Calculations on AuAgNa4 (P4/mcc, tetragonal) with r²SCAN+rVV10 yield a bulk modulus of 24 GPa.
Calculations on W3Ge (Pm-3n) with r2SCAN meta-GGA yield a mass density of 16.96 g/cm^3, a ΔE vs. competing phases of 176 meV/atom, a cohesive energy of 6.77 eV per atom and a DOS at the Fermi level of 0.41 per eV per atom.
With r2SCAN meta-GGA, we obtain for the chalcopyrite zinc tin phosphide(001) surface (remark: may be polar) an E_surf of 1.1 J/m^2.
With r2SCAN meta-GGA, we obtain for NiCo6Mn (Fm-3m, cubic) a formation enthalpy of 0.0 eV per atom.
With r²SCAN+U, we obtain for Co2AgLiO4 (P63/mmc, hexagonal) an average volume per atom of 9 Å3/atom.
With r2SCAN meta-GGA, we obtain for AlMg2Y2LiB12 (Pnma, orthorhombic) a product of bulk resistivity and electron mean free path of 32.0 10⁻¹⁶ Ω m², a best-axis ρλ product of 13.4 10⁻¹⁶ Ω m², a (ρλ)_max (worst axis) of 119.1 10⁻¹⁶ Ω m² and a transport spin polarization (negative if minority spins dominate) of 0.00 %.
With strained cells' levels (r²SCAN, without spin-orbit coupling), we obtain for Cu4WO5 (I-4) (temperature: 600, bands: hse06, carriers: holes, doping: 19) a deformation potential E_def of the valence band of 1.9 eV.
Calculations on CuSi2P3 (P31, trigonal) with r²SCAN+rVV10, without spin-orbit coupling, over all directions yield an average electron effective mass of 0.38 m_e.
With r²SCAN+U, we obtain for Rh2Cr3O12 (P21/c, monoclinic) a bulk modulus of 41 GPa.
Calculations on Ge3P4 (P-43m, cubic) (temperature: 300) with Boltzmann equation in r²SCAN yield an average κ_L (r2SCAN, 300 K) of 24.6 W/m·K, a smallest principal value of the lattice thermal conductivity tensor at 300 K from the Boltzmann transport equation with r²SCAN of 24.60 W/m·K, a lattice thermal conductivity anisotropy ratio κ_max/κ_min at 300 K (BTE, r2SCAN) of 1.00, a mean relative phonon linewidth at 300 K (BTE, r2SCAN) of 0.28 % and a coherence fraction κ_C/(κ_P + κ_C) at 300 K from r2SCAN BTE calculations of 0.46 %.
With r2SCAN meta-GGA, we obtain for SrPtAl4Si2 (P4/mmm) a mass density of 4.99 g/cm^3, a ΔE vs. competing phases of -38 meV/atom, a cohesive energy of 4.52 eV per atom and a DOS at the Fermi level of 0.18 per eV per atom.
Calculations on the YCa2Sr6O9(2-1-11) surface (P-31m, trigonal) with r²SCAN+rVV10 yield an E_surf of 0.8 J/m^2.
Calculations on Ti3CrCu3HoO12 (R-3, rhombohedral) with r²SCAN+U yield a formation enthalpy of -2.5 eV per atom.
Calculations on Ir3ScB (P-6m2, hexagonal) with r2SCAN meta-GGA yield a magnetization M of 0.0 μB/atom.
With HSE06 hybrid DFT, we obtain for CsAg3Hg2SnAs4Se12 (P-42c) a calculated E_g of 1.8 eV.
Calculations on Ni3MnZr2Sb3 (Imm2, orthorhombic) with r2SCAN meta-GGA yield a magnetization M of 0.0 μB/atom.